DFT results

We ran HISS on a sheet of ScSeCl in Pmmn (1 layer) and found that its m_e* is 1.79 mₑ.
We ran r2SCAN on InCrO₂(11-20) in R-3m (4.5 Å thick film) and found that its calculated band-gap energy is 0.00 eV.
We ran PET-OMAD-S (machine-learned potential) on HgS(001) in P4₂/mnm (12.5 Å thick film) and found that its surface energy is 0.27 J/m^2.
When ordered Hf₀.₅Ti₁.₅CSi in Pm is calculated with r2SCAN, the lattice constant a is 5.345 angstrom, the unit-cell parameter b is 3.139 angstrom and the lattice parameter c is 6.581 angstrom.
We ran TM on CoB2O4 in C2/c (remark: not the ground state; doubtful: it includes the strain energy of another functional's geometry) and found that its E_f is -1.98 eV atom⁻¹.
When a (0001) film of Sc4Co2Au (about 14 Å thick (on the ordered crystal's own axes)) is calculated with LDA, the workfunction is 2.92 eV.
When the Au_Pd× defect (site 3 of 3) in Pd₅Au in C2/m (36-atom supercell) is calculated with SG4, the electronic density of states near the Fermi level (within about 0.4 eV) is 1.555 states/eV per atom.
We ran HSE06 on ZrIn₂Ga(100) in I4/mmm (6.1 Å thick film) (remark: doubtful: it includes the strain energy of another functional's geometry) and found that its surface energy is 1.33 J/m^2.
We ran WC on Ti₆CBi₂(101) in I4/mmm (4.8 Å thick film) and found that its workfunction is 3.66 eV.
We ran MACE-MPA-0 (machine-learned potential) on Co2AgCu in I4/mmm and found that its E_f is 0.36 eV atom⁻¹.
When the Vac_Rh× defect (site 3 of 3) in La₂Rh₄AlGe₃ in P-4m2 (30-atom supercell) is calculated with HISS, the electronic density of states near the Fermi level (within about 0.4 eV) is 0.423 states/eV per atom.
We ran HSE12 on Sn substituting for Al in Pt2Al in Pnma (1 in 8) and found that its electronic density of states near the Fermi level (within about 0.4 eV) is 0.253 states/eV per atom.